At the ωB97M-V//PBE0-D3(BJ) level, the gas-phase reaction GeH3(NEt2) → GeH2(NEt2) + H shows a bond-breaking enthalpy at 298 K of 328.7 kJ mol⁻¹, a reaction Gibbs free energy at 298 K and 1 bar of 294 kJ mol⁻¹, a reaction Gibbs free energy at 500 K and 1 bar of 269 kJ mol⁻¹ and a reaction Gibbs free energy at 700 K and 1 bar of 244 kJ mol⁻¹.

According to r2SCAN+rVV10, the reaction Si-H + HF → Si-F + H2 of one molecule with one Si-H bond in hydrogenated amorphous silicon carbonitride (SiCN:H) with 39% H (modelled as Si36N22C28H54) (at one 1.47 Å bond picked as typical, with the attacked Si bonded to 1 H and 3 N, and the leaving H to 1 Si) (remark: this method missed its lab check on reaction energies; the glass is a bond-switching model) has a net reaction energy (zero at infinitely separated molecule and glass, byproduct evolved as free gas, exothermic negative) of -1.52 eV.